First-principles data

crystal & symmetry & case & functional & result \\
\hline
ordered Ga$_{0.5}$Al$_{0.5}$N & Pmn2$_1$, no. 31 & -1.5% equibiaxial strain in (001) & DFT (r2SCAN) & ΔE vs. the undeformed cell 7.696 meV atom⁻¹; average in-plane normal stress (+ tensile, − compressive) -7.441 GPa \\
Ba3 O7 Sr4 & Immm, no. 71 & -3.6% [001] uniaxial strain, lateral dimensions fixed & DFT-PBEsol & ΔE vs. the undeformed cell 11.55 meV atom⁻¹; uniaxial tensile stress (negative in compression) -5.739 GPa \\